Computed values

compound & space group & system & method & remark & highest Γ-point phonon frequency [cm-1] \\
\hline
tetragonal Fe$_4$HfSi$_3$ & P4/mmm & - & HSE & without LO-TO splitting & 471 \\
AlB2-type ScZn$_2$ & - & biaxial ε$_∥$ = -3%, (0001) plane & LDA & without LO-TO splitting & 266 \\
GaAlP2 & R-3m & +3% biaxial strain in the (0001) plane, other dimensions held & SOGGA & without LO-TO splitting & 446 \\
trigonal Ba$_3$Bi$_2$FeO$_9$ & P$\bar{3}$m1 & sheared by +4.5% between the [11$\bar{2}$0] and [1$\bar{1}$00] axes & GGA-PBEsol & without LO-TO splitting & 550 \\
trigonal C$_2$Ge$_2$Mn$_3$Ta & P3m1 & - & GGA-PBEsol & without LO-TO splitting & 690 \\
tetragonal CdMg$_6$Zn & I4/mmm & - & GGA-PBEsol & without LO-TO splitting & 238 \\
monoclinic Al$_2$GaInP$_2$Sb$_2$ & P2 & biaxial ε$_∥$ = +1.2%, (001) plane & GGA-PBEsol & without LO-TO splitting & 370 \\
orthorhombic CdMgSTe & Pmm2 & - & GGA-PBEsol & without LO-TO splitting & 320 \\
K2H2S & C2/c & - & HSE & without LO-TO splitting & 4266 \\
tetragonal Cl$_6$PoRb$_2$ & I4/m & - & SG4 & without LO-TO splitting & 281 \\
rhombohedral Pb$_3$SSnTe$_3$ & R3m & - & HSE & without LO-TO splitting & 185 \\
Ca2CuAuO4 & P4/mmm & - & GGA-PBEsol & without LO-TO splitting & 815 \\